DFT results

| Compound | Symmetry | Case | Method | Remark | Result |
|---|---|---|---|---|---|
| TaVO5 | Pnma | W substituting for V, 1 in 4 | DFT-PBEsol | doubtful | net spin moment of the cell 0.493 μB; largest spin moment on one atom 0.153 μB |
| GaN (gallium mononitride) | - | point defect C(N), on 1 of 18 sublattice sites | DFT-PBE | doubtful: the moment doesn't fit the electron count, so bands are partly filled on this k-mesh | net spin moment of the cell 0.767 μB; largest spin moment on one atom 0.144 μB |
| monoclinic AlAs4Ga2In | Pm, #6 | neutral point defect V(As) (next to 3 Ga and 1 In), simulation box of 32 atoms | DFT-PBE | doubtful | net spin moment of the cell 0.164 μB; largest spin moment on one atom 0.013 μB |
| M'-yttrium orthotantalate | - | point defect Cl(O) (4-fold site), on 1 of 16 sublattice sites | DFT-r2SCAN | - | net spin moment of the cell 1 μB; largest spin moment on one atom 0.211 μB |
| trigonal CdMg2O4Zn | P3m1, #156 | neutral point defect V(Cd), simulation box of 32 atoms | MS2 | - | net spin moment of the cell 2 μB; largest spin moment on one atom 0.457 μB |
| rhombohedral GaO4ScZn | R3m, #160 | point defect Pb(Sc), on 1 of 4 sublattice sites | WC | doubtful | net spin moment of the cell 0.000 μB; largest spin moment on one atom 0.000 μB |
| hexagonal SiO2 (silicon(IV) oxide) | P6322, #182 | point defect Al(Si), on 1 of 12 sublattice sites | DFT-PBEsol | - | net spin moment of the cell 1.002 μB |
| PtSSe | P3m1 | Bi substituting for Pt (next to 6 Se), 1 in 8 | DFT (LDA) | doubtful | net spin moment of the cell 0.000 μB; largest spin moment on one atom 0.000 μB |
| RbPb2I5 | I4/mcm | Se substituting for I (4-fold site), 10% Se | DFT-PBEsol | - | net spin moment of the cell 1 μB; largest spin moment on one atom 0.433 μB |
| trigonal AsBaLi2MgO8P | P3, #143 | point defect Hg(Li) (site 1 of 2), doped with 16.7% mercury | DFT-PBEsol | - | net spin moment of the cell 0.999 μB; largest spin moment on one atom 0.357 μB |
| CdMgBr2I2 | Pmm2 | Te substituting for I (next to 2 Cd), 1 in 8 | DFT-PBE | - | net spin moment of the cell 1 μB; largest spin moment on one atom 0.354 μB |
| tetragonal CaSeO4 (calcium selenate) | I41/a, #88 | neutral point defect V(Se), simulation box of 24 atoms | r²SCAN+D3(BJ) | - | net spin moment of the cell 2 μB; largest spin moment on one atom 0.491 μB |
| rhombohedral Al6C3N2 | R-3m, #166 | point defect S(N), on 1 of 6 sublattice sites | DFT-PBEsol | doubtful | net spin moment of the cell 0.005 μB; largest spin moment on one atom 0.000 μB |
| MgZn5O6 | Cm | Ag substituting for Zn (site 5 of 5), 1 in 15 | r²SCAN+D3(BJ) | - | net spin moment of the cell 1 μB; largest spin moment on one atom 0.264 μB |
| hexagonal CsLiSO4 (lithium caesium sulphate) | P63, #173 | point defect Ba(Cs), on 1 of 4 sublattice sites | rSCAN | - | net spin moment of the cell 1 μB; largest spin moment on one atom 0.112 μB |
| monoclinic GeO4Sn | P21/c, #14 | point defect In(Sn), doped with 25% indium | SCAN | doubtful | net spin moment of the cell 0.944 μB |